First-principles data

Crystal & Space group & Case & Theory & Remark & Result & measured \\
\hline
Hg3PbS4 & Pm-3m & - & PBE & doubtful: it includes the strain energy of another functional's geometry & formation energy -0.12 eV/atom & - \\
WMoTe4 & Pm & sheet, 1 layer & LDA (VWN) & doubtful: it includes the strain energy of another functional's geometry & cleavage energy 0.21 J/m2 & - \\
monoclinic HfZrS2Se2 & Pm, monoclinic & neutral S on the Se site (S_Se) (next to 2 Hf and 1 Zr), supercell of 24 atoms & HSE06@PBE & - & calculated widest gap near the Fermi level 1.546 eV; calculated gap between filled and empty levels 1.546 eV & - \\
gamma TiAl & - & (110) slab, thickness t = 12.0 Å & LDA & - & density of states within about 0.2 eV of the Fermi level 0.857 states/eV per atom & - \\
monoclinic As2Se3 & P21/c, monoclinic & 2D form, 3L & HSE06@PBE & - & calculated band gap 1.67 eV & bulk As2Se3 (P21/c): band gap = 1.8 eV \\
cubic Li4Mg8Ga3Ag & Pm-3m, cubic & - & PET-MAD-S 1.6 (machine-learned potential) & - & transverse speed of sound in a polycrystal 3.263 km/s; elastic Debye temperature 408.9 K & - \\
beta-NaFeO2-type ZnGeN2 & - & (100) slab, thickness t = 5.4 Å & PET-OMAD-S (machine-learned potential) & - & surface energy 1.55 J/m2 & - \\
trigonal HfSSe & P-3m1, trigonal & 2D form, 2L & LDA & - & electron affinity 5.37 eV & - \\
WS2 & - & sheet & r2SCAN & - & ionization energy 5.92 eV & - \\
hexagonal ordered Ta0.4Nb0.6N & P-6m2, hexagonal & Hf-for-Ta substitution (Hf_Ta), substituted fraction x = 1/8 & PBEsol & doubtful: it includes the strain energy of another functional's geometry & substitution energy -0.32 eV & - \\
tetragonal Ta2Te & P4/nmm, tetragonal & - & rev-vdW-DF2 & - & density of states within about 0.2 eV of the Fermi level 0.689 states/eV per atom & - \\
orthorhombic SnGeSeTe & Pmc21, orthorhombic & 2D form, 4L & rev-vdW-DF2 & doubtful & electron affinity 3.77 eV & - \\
trigonal GaSb & P3m1, trigonal & Ge-for-Ga substitution (Ge_Ga), substituted fraction x = 1/18 & r2SCAN & doubtful & substitution energy 1.11 eV & - \\
monoclinic ordered Si1.5Ge0.5C & C2, monoclinic & - & HSE06@PBE & - & calculated band gap 0.94 eV & - \\
tetragonal Zr3Ag3Sn2 & P4mm, tetragonal & Al-for-Sn substitution (Al_Sn) (next to 8 Ag and 4 Zr), dopant: Al, 25% & LDA & - & density of states within about 0.4 eV of the Fermi level 0.493 states/eV per atom & - \\
trigonal ordered Ga0.5Al0.5As & P3m1, trigonal & neutral Ga on the As site (Ga_As) (site 6 of 8), supercell of 48 atoms & r2SCAN & doubtful & calculated widest gap near the Fermi level 0.402 eV & - \\